## Y2Ir3Ga (#166), neutral Y-on-Ga antisite (YGa), 48-atom supercell
PBEsol results
density of electronic states g(E) within roughly 0.4 eV on either side of the Fermi level: 0.620 states/eV per atom

## rock-salt InTe
HSE06 results
remark: doubtful
density of electronic states g(E) within roughly 0.4 eV on either side of the Fermi level: 0.442 states/eV per atom

## TiV2MoN4 (#156)
r²SCAN+SOC results
density of electronic states g(E) within roughly 0.4 eV on either side of the Fermi level: 0.406 states/eV per atom

## Nb5Al (#12), Ga-on-Al substitution (GaAl), 1 out of 4
PBEsol results
density of electronic states g(E) within roughly 0.4 eV on either side of the Fermi level: 0.911 states/eV per atom

## Ba4AuGa (#123)
r²SCAN+SOC results
density of electronic states g(E) within roughly 0.4 eV on either side of the Fermi level: 0.926 states/eV per atom

## SrAuSbSe3 (#11), Y-on-Sr substitution (YSr), 1 out of 4
HSE06 results
density of electronic states g(E) within roughly 0.4 eV on either side of the Fermi level: 0.099 states/eV per atom

## Hf3Rh4In (#166), neutral Hf-site vacancy (VHf) (14-fold site), 32-atom supercell
r2SCAN results
density of electronic states g(E) within roughly 0.4 eV on either side of the Fermi level: 0.626 states/eV per atom

## Hf12TiAl3 (#123), In-on-Al substitution (InAl) (site 1 of 2), 1 out of 6
PBEsol results
density of electronic states g(E) within roughly 0.4 eV on either side of the Fermi level: 0.987 states/eV per atom

## CoCu5Sn6 (#148)
HSE06 results
density of electronic states g(E) within roughly 0.4 eV on either side of the Fermi level: 0.347 states/eV per atom

## In5Sn (#155), neutral Sn-site vacancy (VSn), 24-atom supercell
OFR2 results
remark: doubtful
density of electronic states g(E) within roughly 0.4 eV on either side of the Fermi level: 0.540 states/eV per atom

## Rh3Cu3S8 (#166), neutral Rh-on-Cu antisite (RhCu) (4-fold site), 28-atom supercell
r2SCAN results
density of electronic states g(E) within roughly 0.4 eV on either side of the Fermi level: 0.555 states/eV per atom

## HfFeCoGa (#216), Ir-on-Co substitution (IrCo), 1 out of 8
r²SCAN+rVV10+SOC results
density of electronic states g(E) within roughly 0.4 eV on either side of the Fermi level: 0.274 states/eV per atom

## BaCaPtAl (#160)
AM05 results
density of electronic states g(E) within roughly 0.4 eV on either side of the Fermi level: 0.848 states/eV per atom

## La2PtAl6Si4 (#166), Sn-on-Si substitution (SnSi) (site 1 of 2), 1 out of 16
optB88-vdW results
density of electronic states g(E) within roughly 0.4 eV on either side of the Fermi level: 0.283 states/eV per atom

## Zr3GeN2 (#194)
PBEsol results
density of electronic states g(E) within roughly 0.4 eV on either side of the Fermi level: 0.339 states/eV per atom

## Ag10Au2AlSn3 (#25), distant dopant pair
PBEsol results
remark: doubtful
density of electronic states g(E) within roughly 0.4 eV on either side of the Fermi level: 0.274 states/eV per atom

## Hf4Zr4C4N (#12)
LDA results
remark: doubtful: the average over energy may be far from the value at the Fermi level itself, and can even change the other way
density of electronic states g(E) within roughly 0.4 eV on either side of the Fermi level: 0.380 states/eV per atom

## LaIr2Al3 (#191), neutral Al-on-Ir antisite (AlIr), 36-atom supercell
MVS results
density of electronic states g(E) within roughly 0.4 eV on either side of the Fermi level: 0.510 states/eV per atom

## VRuMo2O10 (#75)
r²SCAN+rVV10 results
density of electronic states g(E) within roughly 0.4 eV on either side of the Fermi level: 0.185 states/eV per atom
degree of spin polarisation around E_F: 48.92 %
maximum atom-resolved spin moment: 0.688 μB

## Sr2Pt3ZnGe4 (C222), Si substituting for Ge (site 3 of 3), 1 in 12
HSE06 results
density of electronic states g(E) within roughly 0.4 eV on either side of the Fermi level: 0.329 states/eV per atom

## ordered W0.6875Mo0.3125 (#6), neutral Mo-site vacancy (VMo) (site 3 of 4), 32-atom supercell
r2SCAN results
density of electronic states g(E) within roughly 0.4 eV on either side of the Fermi level: 0.472 states/eV per atom

## Ru2BiO6 (#162)
LDA results
density of electronic states g(E) within roughly 0.4 eV on either side of the Fermi level: 0.773 states/eV per atom

## Ta2V3Sn (#194), Ga-on-Sn substitution (Ga_Sn), Ga doping level: 16.7%
MS-PBEl results
density of electronic states g(E) within roughly 0.4 eV on either side of the Fermi level: 1.103 states/eV per atom

## La2RuIrP2O2 (#115), neutral N interstitial defect (N_i), 32-atom supercell
r2SCAN results
density of electronic states g(E) within roughly 0.4 eV on either side of the Fermi level: 0.129 states/eV per atom